Computed values

| formula | case | functional | remark | result |
|---|---|---|---|---|
| AbbA BccB bilayer of GaSe-type Ga2SeTe with an Se/Se interface, atomic planes Te-Ga-Ga-Se-Se-Ga-Ga-Te from the bottom | stacking listed bottom to top, anions in uppercase | optB86b-vdW | not checked against measurements | dipole potential step (upper vacuum relative to lower vacuum) -14.0 mV; wavenumber of the rigid-layer shear mode 13.6 cm^-1; interlayer breathing mode frequency in the rigid-layer approximation 23.2 cm^-1; change in average atomic-site electrostatic potential from the bottom layer to the top layer -16.1 mV |
| vitreous Al3O3N | reaction Al-O + HBr → Al-Br + H-O of one molecule with one Al-O bond, mean from a sample of 2 typical bonds | PBE0-D3(BJ) on r²SCAN+rVV10 geometries | barely checked against measurements; a learned potential made the glass; probably about 0.2 eV too low, to judge by coupled cluster on molecules; the search is unsure in glasses with a metal; many such bonds gave no path; the molecule may have easier ways to react; at some sites the attacked bond doesn't fully break | energy of the transition state with respect to the separated reactants (free molecule and glass) 4.15 eV |